Simulation summary

Task: estimate the r²SCAN+U result for F<sub>6</sub>NaRb<sub>2</sub>W (Fm-3m, no. 225).
Answer: energy separation between the spin-up and spin-down valence band maxima 3.90 eV and E<sub>CBM</sub>(opposite spin) − E<sub>CBM</sub> 0.41 eV

Task: estimate the r²SCAN+rVV10 result for BrIOU (Pc, no. 7).
Answer: energy separation between the spin-up and spin-down valence band maxima 0.41 eV and E<sub>CBM</sub>(opposite spin) − E<sub>CBM</sub> 0.85 eV